formula; space group; functional; result
reedmergnerite (NaSi3BO8); -; time-dependent r2SCAN; main peak of electron energy loss by TDDFT 24.7 eV
Be2Si2Sb3P; C2; an optimally tuned hybrid (PBE-based); "tuned share of exact exchange at short range 24.7 %; spread of the Wannier function that it's tuned on 4.11 Å²"
AsPO5; P212121, orthorhombic; r2SCAN+rVV10; bulk modulus 120 GPa
γ-Ga; -; r2SCAN, with independent particles; "film's extinction coefficient k at 193 nm 2.22; film's refractive index n at 193 nm 0.24; thickness for an optical density of 3 at 193 nm 54 nm"